Simulation summary

formula; system; method; remark; result
Ge(100)-(2×1), with one Br on each dimer atom; "etch step (*Ge)GeBr3 → *GeBr + GeBr2(g) (GeBr2 leaving; once the site has reacted with 2 Br2), 1.28 nm² cell"; r2SCAN+rVV10; "includes the strain of a crowded layer; so low a frequency is only rough"; lower bound on the imaginary frequency of the transition state 38 cm-1
Si(100)-(2×1), with one H on each dimer atom; reaction Si-H* + Mo(NMe2)4 → Si-Mo(NMe2)3* + HNMe2 (Mo(NMe2)4 = tetrakis(dimethylamido)molybdenum), 1.18 nm² cell; r2SCAN+rVV10; -; "lower bound on the imaginary frequency of the transition state 888 cm-1; zero-point correction to the activation energy measured from the separated reactants -0.01 eV"
α-cristobalite SiO2(101) surface with a single-silanol density of 4.9 nm⁻²; "reaction O-SiH3* + H2O + H2O → O-SiH2(OH)* + H2 + H2O (co-reactant's ligand exchange; following O-H* + SiH3(NiPr2) → O-SiH3* + HNiPr2; the grafted Si is bonded to one O of the surface), surface supercell of 1.63 nm²"; r2SCAN+rVV10; -; lower bound on the imaginary frequency of the transition state 238 cm-1